Computed values

According to HSE06 on r2SCAN geometries, an O atom (bonded to 3 In and 1 Zn; 3.71 Å from the defect) at an O vacancy holding two H (charge 0; as two H on metals; the missing O was bonded to 3 In and 1 Zn; nearest metals In at 2.0 Å, Zn at 2.1 Å, In at 2.2 Å, In at 2.3 Å and Zn at 3.6 Å) in a-In–Ga–Zn–O with cation ratio In:Ga:Zn = 2:1:2 (remark: such values missed their lab check; a learned potential made the glass) has a ¹⁷O quadrupole coupling constant (C_Q) of 2.22 MHz.
At the HSE level, substitutional Rh on the Zr site (Rh_Zr) in monoclinic O2Zr (q = +2, S = 3/2, approximately C1 symmetry) (remark: a lower, rearranged state exists) shows a total oxygen spin population of 1.90 electrons, a total rhodium spin population of 1.14 electrons and a total zirconium spin population of -0.03 electrons.
At the harmonic transition-state theory on RPBE//rev-vdW-DF2 level, the reaction TiBr4* → TiBr3* + Br* on Al-terminated Al3Ti(110) precovered with 5.7 C2H5 per nm² (1.4 nm² cell) (remark: the barrier may be too high, as the path starts above the reactants' lowest state; the program warned about an electronic state; the layer rearranges into a higher form than its reference, and a lower one may exist; only an estimate, as no saddle converged; may be too fast, as any rise to the separated fragments isn't counted; the reactant is unbound in this method, so this means little) shows a log10 of the forward rate constant in s⁻¹ at 200 °C of -6.7, a log10 of the forward rate constant in s⁻¹ at 300 °C of -3.3 and a log10 of the forward rate constant in s⁻¹ at 400 °C of -1.0.
At the DD-PBE0 on HSE06 geometries level, substitutional W on the In site neighboring substitutional Li on the Zn site (W_In–Li_Zn) in GaInO4Zn [P2/m, No. 10] (Ga and Zn ordered in rows, charge 0, spin 1, on the In site with 6 O at a mean 2.19 Å, about C1 symmetry, nucleus: In with 6 O at 2.15 to 2.25 Å, 3.3 Å from the atom with the most spin) (remark: sensitive to the k-mesh) shows a ¹¹⁵In nuclear quadrupole coupling constant of 161 MHz and an atomic spin population (Voronoi partitioning) of 0.021 electrons.
According to PBEsol on r2SCAN+rVV10 geometries, an unsupported 6-cation-layer (100) slab cleaved from ferroelectric o-ZrO2 (Pca21) (polarization along c, 1×2 supercell of 51 Å², unpassivated, 1 Zn on Zr sites plus 1 V_O, dopants in the central layers) (remark: not checked against measurements; the doped film is only metastable; includes a rearrangement of a face) has a Zn incorporation energy (source: wurtzite ZnO, sink: monoclinic ZrO2) of 1.546 eV per Zn and a doping-induced change in vacuum-level offset (absolute value) of 0.15 eV.
At the HSE06 on r2SCAN geometries level, an O atom (bonded to 3 Ga; 2.96 Å from the defect) at an O vacancy holding one H (charge -1; as H on metal; the missing O was bonded to 1 In and 2 Ga; nearest metals Ga at 1.7 Å, In at 1.9 Å, Ga at 2.1 Å, Ga at 3.1 Å and Ga at 3.6 Å) in non-crystalline In-Ga oxide of metal composition In:Ga = 1:5 (remark: such values missed their lab check; a learned potential made the glass; metals trap two of the electrons, and in HSE06 such forms are almost never as stable as charge +1) shows a ¹⁷O quadrupole coupling constant (C_Q) of 5.08 MHz.
According to PBEsol + non-self-consistent spin-orbit coupling on rescaled r2SCAN geometries, a free-standing 3.03 nm thick (111) film of AlOs [Pm-3m, No. 221] (35 atomic layers thick, Al-terminated top and bottom, current in the [1-21] direction at 300 K) (remark: not checked against measurements) has a Sharvin conductance per unit width with E_F shifted by -0.2 eV of 34.1 G₀/nm, a Sharvin conductance per unit width with E_F shifted by -0.1 eV of 32.5 G₀/nm, a Sharvin conductance per unit width with E_F shifted by +0.1 eV of 27.5 G₀/nm and a Sharvin conductance per unit width with E_F shifted by +0.2 eV of 26.6 G₀/nm.
According to HSE, substitutional Os on the Sn site (Os_Sn) in tetragonal rutile O2Sn (charge +1, spin 3/2, about D2h symmetry, nucleus: O with 3 Sn at 2.05 to 2.08 Å, 3.79 Å from the atom with the most spin, mean of 4 alike) has a ¹⁷O isotropic hyperfine coupling constant of -2.96 MHz, a ¹⁷O anisotropic HFCC A_aniso (A∥ = A_iso + 2A_aniso) of -0.51 MHz, a ¹⁷O quadrupole coupling constant of 6.73 MHz, an electric field gradient asymmetry parameter of 0.20, an atomic spin population (Voronoi partitioning) of 0.012 electrons and a s-orbital spin population in the atom's PAW sphere of 0.001 electrons.
At the PBE0-D3(BJ) on r2SCAN+rVV10 geometries level, one Kr atom in organosilicate glass (SiCOH) with one methyl group to each Si (modelled as Si22C22O33H66) (remark: not checked against measurements; the glass is a bond-switching model) shows an E_sol (most stable site, vs. free gas, < 0 if bound, median of 5 cells) of -0.19 eV.
At the BEEF-vdW on rev-vdW-DF2 geometries level, an ordered monolayer of the carboxylic acid C12H22O2 (R-COOH → RCOO* + ½ H2, R = undec-10-enyl) on bare Ru(0001) (4.54 molecules per nm², 2 per cell) (remark: not checked against measurements) shows a monolayer formation energy per molecule from the uncoated substrate and the vapor (negative values favorable) of -1.62 eV and a WF of the uncoated surface of 5.23 eV.
At the r2SCAN-D4//ωB97X-D3(BJ) level, the gas-phase abstraction SnCl2 + SiCl3 → SnCl + SiCl4 (remark: the same calculation in ωB97M-V missed its lab check on activation energies) shows a ΔH‡ (298 K, doublet path, vs. separated reactants) of -32.3 kJ mol⁻¹.
At the RPBE ΔSCF on r2SCAN+rVV10 geometries level, a surface O atom (bonded to Ir, and to Ta of the adsorbate; 0.7 Å above the adsorbate-free surface's top heavy atom) beside intact adsorbed TaF5 on Ir(111) surface with a 1/4 ML (2×2) oxygen overlayer in fcc hollow sites (surface coverage 0.98 nm⁻²) (remark: its lab check passed, but had no case like this; a bond of the surface opens) shows an O 1s core-level binding energy (CLBE, Fermi-level reference, aligned to one measured peak) of 529.24 eV.
At the PBEsol on HSE06 geometries level, substitutional F on the O site neighboring substitutional B on the Si site (F_O–B_Si) in HfO4Si [I41/amd, No. 141] (charge +1, spin 1/2, about Cs symmetry, nucleus: Hf with 8 O at 2.04 to 2.38 Å, 2.38 Å from the atom with the most spin) shows an atomic spin population (Voronoi partitioning) of -0.005 electrons.
At the PBEsol on HSE06 geometries level, substitutional Ta on the Hf site neighboring substitutional Ga on the Hf site (Ta_Hf–Ga_Hf) in HfO4Zr [Pc, No. 7] (polar orthorhombic phase, Hf and Zr in alternate (001) planes, charge -1, spin 1/2, about C1 symmetry, nucleus: Zr with 7 O at 2.03 to 2.29 Å, 3.44 Å from the atom with the most spin) (remark: hardly checked against measurements for such a metal; the isotropic part is numerically unsure by about 3 MHz; the isotropic part lacks core polarization) shows a ⁹¹Zr isotropic hyperfine coupling constant of -6.01 MHz.
At the r2SCAN+rVV10 level, supported Zn_3 cluster on bare β-phase Si3N4(0001) (energetically preferred 3D or upright adsorption geometry) (remark: the surface is metastable, as it has a lower form) shows a closest Zn···Zn contact within the cluster of 2.42 Å, a shortest interatomic distance to N in the surface of 2.00 Å, a q_B(cluster) of 1.50 e, a total Hirshfeld spin moment of the cluster of 0.0 μ_B and an E_adh, frozen free-cluster reference (positive = bound) of 4.37 eV.
According to r2SCAN+rVV10, the In_n cluster (n = 5) on silylated α-cristobalite SiO2(101) (OSiMe3 coverage 2.4 nm⁻², OH coverage 2.4 nm⁻²) (energetically preferred 3D or upright adsorption geometry) (remark: may include a change of the surface itself; an atom lies within the surface) has a closest In···In contact within the cluster of 2.84 Å, a shortest interatomic distance to O in the surface of 2.53 Å, a q_B(cluster) of 0.32 e, a total Hirshfeld spin moment of the cluster of 0.9 μ_B and an E_adh, frozen free-cluster reference (positive = bound) of 1.18 eV.
At the PBEsol on r2SCAN geometries level, the recoil ejection of Cu from the surface of (111) surface of copper, initially bare, with 9.1 fluorine atoms added per square nanometer (surface-normal outward recoil, Cu with 9 Cu-Cu / 2 Cu-F bonds to the surface, 1.33 Å below the topmost atom, lateral cell 0.66 nm², 0 K) (remark: the same calculation in r2SCAN missed its lab check on differences between elements' cohesive energies) shows a ΔE for removal of neutral Cu to infinity (all atoms frozen) of 4.80 eV.
At the HSE level, an O vacancy with added N near the interface of amorphous Al2O3 on amorphous In3GaZn2O8 (0.4 Å into the amorphous Al2O3 from interface 2) (remark: one site in one model; a nearby site is lower; a lower state of another sort isn't counted; includes a wider rearrangement of the stack; a lower structure may be missing; an unsure charge correction; not checked against measurements) shows an energy gain on capture of a free N atom (positive if bound), Fermi level at the a-In3GaZn2O8 valence band maximum of 7.16 eV and a nitrogen binding energy (positive when bound, relative to the free atom) for a midgap Fermi level in amorphous In3GaZn2O8 of 3.77 eV.
According to r2SCAN+rVV10, the band of the rock of CH3 bonded to Si (mixed with the wag of SiH2 bonded to C and Si; Si-C stretch of CH3 bonded to Si; the lower in wavenumber of 2 such; one mode per cell) at the reacting site before the step SiH2CH3* → SiH* + CH4(g) (at two bonded surface atoms (Si-SiH2CH3 and Si-H)) on otherwise H-covered Si(110) (1.3 nm² cell) (remark: not checked against measurements) has an IR intensity per cell with the field normal to the surface of 4.9 km/mol.
At the ωB97M-V/SMD//B3LYP-D4 level, the aqueous cleavage of the Si-Br bond of Si(SiH3)3-Br (a cluster model of silicon after a halogen's etch) by HF (4 further explicit waters, etchant at 1 mol/L, associative path) (remark: this method missed its lab check) shows a ΔG of the reactant complex vs. separated reactants (25 °C) of 29.7 kJ mol⁻¹, a relative Gibbs energy of the intermediate adduct (25 °C, separated reactants taken as zero) of -7.0 kJ mol⁻¹ and a relative Gibbs energy of the post-reaction complex (25 °C, separated reactants as zero) of -24.4 kJ mol⁻¹.
According to PW6B95-D3(BJ)//ωB97X-D3(BJ), the reactant complex of the gas-phase abstraction Ti(CH3)2Cp2 + H → Ti(CH2)(CH3)Cp2 + H2 (doublet) (remark: not checked against measurements) has an enthalpy relative to the separated reactants at 298 K of -1.8 kJ mol⁻¹.
At the rev-vdW-DF2 with HSE06 band edges level, substitutional Au on the Pb site (Au_Pb) in rock salt PbSe (Δμ_i = 0 for all elements, relative to the elemental phases) (remark: not checked against measurements) shows a formation energy with the Fermi level at midgap of 1.72 eV and a most stable charge state with the Fermi level at midgap of -1 e.
According to LC-ωPBE-D3(BJ)/SMD//B3LYP-D4, the aqueous cleavage of the Si-O bond of Si(OH)2F-OSiH3 (a cluster model of SiO2) by OH⁻ (6 further explicit waters, etchant at 1 mol/L, associative path) (remark: this method missed its lab check; in ωB97M-V/SMD it lies below a neighboring minimum, so is no barrier from that side) has a ΔG(separated reactants → TS2) at 25 °C (H transfer) of 23.3 kJ mol⁻¹ and a Gibbs free energy of TS3 (2 H transfers) relative to the separated reactants at 25 °C of 22.5 kJ mol⁻¹.
According to r2SCAN+rVV10, the added Hf atom (originally bonded to 6 F) carrying 2 NMe2 (the surface has 2 F fewer) on HfF4(100) plus one HfF4 unit (A = 1.52 nm² per surface cell) has a Bader atomic charge of Hf of 2.63 e, a net Bader charge of all ligands of -0.97 e, a displacement of the Hf atom toward the vacuum of 0.09 Å, a minimum Hf-surface bond length of 2.13 Å and a number of surface bonds retained by the Hf atom of 4.